Computed values

| Formula | Symmetry | System | Functional | Remark | Ionization potential (IP) [eV] |
|---|---|---|---|---|---|
| Fe2Ba3O6 | No. 139 | (0 0 1) slab, O-terminated, with Ba beneath, from the bulk band edges | r²SCAN+U | - | 3.76 |
| U3SrK4O12 | No. 229 | (1 0 0) slab, terminated by half a layer of K4O2, with O beneath, from the bulk band edges | hybrid DFT (HSE06) | - | 5.01 |
| Ba3Si2As4 | No. 15 | (1 1 -1) slab, Ba-terminated, with As beneath, from the bulk band edges | hybrid DFT (HSE06) | - | 2.59 |
| MoAlSr2O6 | No. 139 | (1 1 0) slab, terminated by half a layer of Sr2O2, with AlMoO4 and Sr2O2 beneath, from the bulk band edges | hybrid DFT (HSE06) | - | 2.58 |
| ordered AgInTe1.5S0.5 | No. 5 | (2 0 -1) slab, Ag-terminated, with S beneath, from the bulk band edges | hybrid DFT (HSE06) | - | 5.69 |
| ordered ZnTe0.25Se0.75 | No. 160 | (11-20) slab, Zn4TeSe3-terminated, with Zn4TeSe3 beneath, from the bulk band edges | hybrid DFT (HSE06) | - | 5.46 |
| BaAgScTe3 | P21/m | (001) surface, ending in Te over Te and Sc, from the bulk band edges | hybrid DFT (HSE06) | - | 5.25 |
| ordered Ba0.5Sr0.5HfO3 | No. 121 | (0 0 1) slab, Hf2O4-terminated, with BaSrO2 beneath, from the bulk band edges | DFT (r2SCAN) | - | 5.79 |
| stannite InZn2CuSe4 | - | (1 1 0) slab, CuInSe2-terminated, with Se beneath, from the bulk band edges | hybrid DFT (HSE06) | - | 5.71 |
| MgS | R3m | (01-12) surface, ending in half a plane of S over Mg, S, Mg and S, from the bulk band edges | DFT (r2SCAN) | - | 7.00 |
| GaAgSeS | No. 24 | (1 0 1) slab, Se-terminated, with Ga beneath, from the bulk band edges | hybrid DFT (HSE06) | - | 6.33 |
| orthorhombic inverse perovskite Sr3SiO | - | (1 0 0) slab, terminated by 2 Sr, with Si beneath, from the bulk band edges | r²SCAN+rVV10 | - | 1.83 |
| melilite-type BeCa2Si2O7 | - | (1 0 0) slab, CaO-terminated, with SiO beneath, from the bulk band edges | DFT (r2SCAN) | - | 4.85 |
| Cs3(HSeO4)(SeO4) | P21/m | (101) surface, ending in 2 O (out of SeO2) over Cs, Se (out of SeO2) and O, from the bulk band edges | hybrid DFT (HSE06) | - | 7.87 |
| LuCu2O4 | C2/c | (111) surface, ending in O over Cu, from the bulk band edges | DFT (r2SCAN) | - | 5.88 |
| K2PbO2 | P-1 | (001) surface, ending in K over Pb, from the bulk band edges | DFT (r2SCAN) | - | 3.05 |
| BaSn2S5 | Pccn | (001) surface, ending in Ba over 3 S, from the bulk band edges | r²SCAN+rVV10 | - | 5.53 |
| Sr7Hf(BO3)6 | R-3 | (10-11) surface, ending in Sr over O, from the bulk band edges | DFT (r2SCAN) | - | 4.90 |
| CuScS2 | P3m1 | (10-12) surface, ending in S over Cu, from the bulk band edges | hybrid DFT (HSE06) | - | 5.56 |
| ZrLa2S5 | No. 62 | (1 0 0) slab, S-terminated, with S and 2 La beneath, from the bulk band edges | DFT (r2SCAN) | - | 4.68 |
| ordered Mg0.25Cd0.75Te | No. 38 | (1 0 0) slab, Cd2Te2-terminated, with MgCdTe2 beneath, from the bulk band edges | r²SCAN+rVV10 | - | 5.70 |
| NaBS2 | R-3c | (11-20) surface, ending in Na (out of Na2S) over NaS (out of Na2S) and S, from the bulk band edges | hybrid DFT (HSE06) | - | 4.96 |
| NaAu(CN3S2)2·3H2O | No. 2 | (0 1 0) slab, H-terminated, with H and O beneath, from the bulk band edges | r²SCAN+rVV10 | - | 5.50 |
| Sr2VO9P2 | No. 9 | (1 0 -1) slab, terminated by 2 O, with 2 O and Sr2VOP2 beneath, from the bulk band edges | r²SCAN+U | - | 5.74 |
| GaCdSbS | No. 160 | (01-18) slab, terminated by half a layer of CdS, with GaSb beneath, from the bulk band edges | hybrid DFT (HSE06) | - | 5.04 |
| ordered AgAlSe1.5S0.5 | No. 5 | (0 0 1) slab, Ag-terminated, with Se beneath, from the bulk band edges | hybrid DFT (HSE06) | - | 6.25 |
| BiCu2O4 | I41/a | (211) surface, ending in BiO over O, from the bulk band edges | hybrid DFT (HSE06) | - | 5.92 |
| AgInS2 | R-3m | (11-20) surface, ending in AgInS2 over AgInS2, from the bulk band edges | DFT (r2SCAN) | - | 5.66 |
| orthoferrite TmFeO3 | - | (1 2 1) slab, O-terminated, with 2 O, O and O beneath, from the bulk band edges | r²SCAN+U | 4f levels left out | 6.68 |
| AuPS4 | P-1 | (110) surface, ending in S over S and S, from the bulk band edges | hybrid DFT (HSE06) | - | 6.43 |
| CoBF5 | No. 15 | (1 1 0) slab, F-terminated, with BF beneath, from the bulk band edges | hybrid DFT (HSE06) | - | 9.16 |
| BiCa4SbO | No. 107 | (1 1 0) slab, terminated by half a layer of Ca, with Ca2BiSbO beneath, from the bulk band edges | r²SCAN+rVV10 | - | 2.67 |